Within r2SCAN meta-GGA, rhombohedral NaSr3TaS6 [R-3c, rhombohedral] is found to have an average Bader volume of Na of 9.3 Å3, an average Bader volume of Sr of 18.8 Å3, an average Bader volume of Ta of 11.7 Å3 and an average Bader volume of S of 30.9 Å3.

HfTaSb [I4/mmm] was studied in r2SCAN meta-GGA, where its average Bader volume of Hf equals 16.3 Å3, its average Bader volume of Ta equals 17.9 Å3 and its average Bader volume of Sb equals 28.1 Å3.

Within r2SCAN meta-GGA, cubic ScHfCo4 [F-43m, cubic] is found to have an average Bader volume of Sc of 10.2 Å3, an average Bader volume of Hf of 14.2 Å3 and an average Bader volume of Co of 14.3 Å3.

Within r2SCAN meta-GGA, cubic NbVMn4 [F-43m, cubic] is found to have an average Bader volume of Nb of 15.9 Å3, an average Bader volume of V of 12.3 Å3 and an average Bader volume of Mn of 13.7 Å3.